Calculated properties

cubic boron arsenide, substitutional Ga impurity at the B site, neutral charge state, defect density 1×10²⁰ cm⁻³; r2SCAN + T-matrix and Boltzmann transport (remark: this method missed its lab check); average phonon-defect relaxation rate 1/τ at 1.5 THz, force-constant change only: 0.075 ns⁻¹; average phonon-defect relaxation rate 1/τ at 2 THz, force-constant change only: 0.26 ns⁻¹; average phonon-defect relaxation rate 1/τ at 3 THz, force-constant change only: 1.9 ns⁻¹; average phonon-defect relaxation rate 1/τ at 4 THz, force-constant change only: 21 ns⁻¹; average phonon-defect relaxation rate 1/τ at 6 THz, force-constant change only: 46 ns⁻¹; average phonon-defect relaxation rate 1/τ at 8 THz, force-constant change only: 19 ns⁻¹
gas-phase dissociative electron attachment e⁻ + SiH2(iPr) → SiH(iPr)⁻ + H; ωB97M-V//ωB97X-D3(BJ) (remark: not checked against measurements); thermochemical threshold E_th(0 K): 2.01 eV
wurtzite zinc(II) oxide (P63mc, no. 186), defect pair of a substitutional Mg impurity at the Zn site and a Zn monovacancy, charge +1, spin 3/2, about Cs symmetry, nucleus: Mg with 4 O at 1.92 to 1.98 Å, part of the defect, 4.74 Å from the atom with the most spin; HSE06 hybrid DFT (remark: the isotropic part lacks core polarization); ²⁵Mg A-tensor eigenvalue closest to zero: 0.18 MHz; principal value of A(²⁵Mg) with the second-largest magnitude: 0.27 MHz; ²⁵Mg principal hyperfine coupling constant of largest magnitude: 0.34 MHz
the aqueous cleavage of the Ga-N bond of [Ga(OH)3-NH2]⁻ (a cluster model of GaN in an alkali) by acid hydrolysis with H3O⁺, 3 further explicit waters, etchant at 1 mol/L, hydrolysis; ωB97M-V/SMD//B3LYP-D4 (remark: this method missed its lab check; includes the metal's uptake of water; the metal may hold too few waters); electronic complexation energy (reactant complex minus separated reactants): -174.5 kJ mol⁻¹; transition-state electronic energy for Ga–N bond cleavage relative to separated reactants: -128.6 kJ mol⁻¹; electronic energy of the exit-channel complex relative to the separated-reactant asymptote: -174.9 kJ mol⁻¹
vapor-phase abstraction reaction of MoF5 with hydrogen atoms producing MoF4 and HF; transition-state theory with Eckart tunneling on ωB97M-V//ωB97X-D3(BJ) (remark: not checked against measurements); common logarithm of the limiting high-pressure reaction probability per collision at 100 °C: -8.2; common logarithm of the limiting high-pressure reaction probability per collision at 200 °C: -7.0; common logarithm of the limiting high-pressure reaction probability per collision at 300 °C: -6.2; common logarithm of the limiting high-pressure reaction probability per collision at 400 °C: -5.7
HF on chlorine-terminated monoclinic HfO2(-111) with terminal and bridging Cl densities of 2.3 and 6.9 per nm², molecularly adsorbed at 0.76 per nm²; RPA@PBEsol//r2SCAN+rVV10 (remark: not checked against measurements; at best metastable, as a reacted form is lower in r2SCAN+rVV10); ΔE_ads (negative means binding): -0.25 eV
F-covered W(110) at a coverage of 7.1 F atoms/nm², starting from the clean surface, removal of one surface atom as WF6(g), in-plane supercell area: 0.85 nm2; r2SCAN+rVV10 (remark: not checked against measurements; an upper bound); lowest removal energy found among the sites, with any ligands supplied by the surface: 7.61 eV
amorphous SiO2 (OH/Si = 1/6, modeled as Si36O75H6), reaction Si-OH + HCl → Si-Cl + H2O of one molecule with one Si-OH bond, for a representative 1.62 Å bond between the Si under attack (bound to 4 O) and the leaving-group O (bound to 1 H and 1 Si, bond angle 115°); r2SCAN+rVV10 (remark: this method missed its lab check on reaction energies; the glass is a bond-switching model); Gibbs free energy of reaction at 25 °C with the byproduct released to the gas phase and each gas at 1 bar: 0.34 eV; Gibbs free energy of reaction at 400 °C with the byproduct released to the gas phase and each gas at 1 bar: 0.31 eV; Gibbs free energy of reaction at 900 °C with the byproduct released to the gas phase and each gas at 1 bar: 0.28 eV
reaction Ir(MeCp)(chd)* → Ir(chd)* + (MeCp)* on Ir(111), chd: 1,3-cyclohexadiene; r2SCAN+rVV10//rev-vdW-DF2 (remark: this method puts whole depositions too far uphill); reaction energy at infinite separation of the adsorbed species: -3.18 eV
the gas-phase dissociative ionization e⁻ + MgH(NHMe) → MgH + NHMe⁺ (rearranged) + 2 e⁻; PBE0-D3(BJ)//ωB97X-D3(BJ) (remark: not checked against measurements); thermochemical threshold E_th(0 K): 9.07 eV
gas-phase dissociative electron attachment e⁻ + Rh(acac)(CO) → Rh(acac)⁻ + CO, acac: acetylacetonato; ωB97M-V//ωB97X-D3(BJ) (remark: not checked against measurements; a ground state's spin is unsure; spin-contaminated); thermochemical threshold E_th(0 K): 1.47 eV
molybdenum (Im-3m, no. 229), cleavage along the (111) plane, fracture between adjacent planes of atoms initially 0.91 Å apart; r2SCAN meta-GGA; traction at a rigid opening displacement of 0.15 Å: 19.9 GPa; traction at a rigid opening displacement of 0.3 Å: 32.3 GPa; traction at a rigid opening displacement of 0.45 Å: 39.3 GPa; traction at a rigid opening displacement of 0.6 Å: 42.3 GPa; traction at a rigid opening displacement of 0.67 Å: 42.6 GPa; traction at a rigid opening displacement of 0.8 Å: 41.7 GPa
V_O+H complex in a-InZnO with In:Zn = 1:5, averaged across sites; HSE06 + transition-state theory with r2SCAN prefactors (remark: a learned potential made the glass; not checked against measurements); log10 hopping rate [s⁻¹], easiest (lowest-E_a) H hop among metals, charge +1, 100 °C: -3.6; log10 hopping rate [s⁻¹], easiest (lowest-E_a) H hop among metals, charge +1, 250 °C: 1.3; log10 hopping rate [s⁻¹], easiest (lowest-E_a) H hop among metals, charge +1, 400 °C: 3.9
ordered Hf0.5Zr0.5O2 (Pc, no. 7), defect pair of a substitutional C impurity at the O site and an O monovacancy, polar orthorhombic phase, Hf and Zr in alternate (001) planes, charge -1, spin 1/2, on the O site with 1 Hf and 2 Zr at a mean 2.11 Å and the O site with 2 Hf and 2 Zr at a mean 2.19 Å, about C1 symmetry, nucleus: O with 2 Hf at 2.03 to 2.12 Å and 1 Zr at 2.17 Å, 3.19 Å from the atom with the most spin; r2SCAN on HSE06 geometries (remark: this charge is never the stable one; in a test radical the isotropic part was over 25% off the all-electron value); a_iso(¹⁷O): -15.7 MHz; A_dip(¹⁷O) (A∥ = A_iso + 2A_dip): -3.69 MHz
AlN(0001) with θ(NH2) = 0.75 and θ(NH3) = 0.25 per top-layer Al atom, reaction N-H* + HfCp2Me2 → N-Hf(C5H5)Me2* + CpH (HfCp2Me2 = bis(cyclopentadienyl)dimethylhafnium), A = 1.00 nm², P = 10 Pa; transition-state theory on optB88-vdW//r2SCAN+rVV10 (remark: r2SCAN+rVV10 missed its lab check on sticking probabilities; crowded by its periodic images; other bonds change too; the polar slab has an unscreened field); log10 of the net rate per site in s⁻¹ at 150 °C, ignoring competing reactions: -21.4; log10 of the net rate per site in s⁻¹ at 250 °C, ignoring competing reactions: -17.6; log10 of the net rate per site in s⁻¹ at 350 °C, ignoring competing reactions: -15.1; log10 of the net rate per site in s⁻¹ at 450 °C, ignoring competing reactions: -13.2
polar orthorhombic Hf0.5Zr0.5O2 (space group Pca2_1) with 12.5% of the cations replaced by Y and 12.5% by Nb, fully relaxed (zero stress), one Hf12Zr12Y4Nb4O64 SQS realization, single ferroelectric domain, Voigt axes 1 ∥ long lattice vector and 3 ∥ P counted from fluorite; r2SCAN+rVV10 (remark: not checked against measurements); piezoelectric stress coefficient e33: -1.81 C m⁻²; piezoelectric stress coefficient e31: -2.17 C m⁻²; piezoelectric stress coefficient e32: -1.93 C m⁻²; piezoelectric stress coefficient e15: -0.32 C m⁻²; piezoelectric stress coefficient e24: 0.78 C m⁻²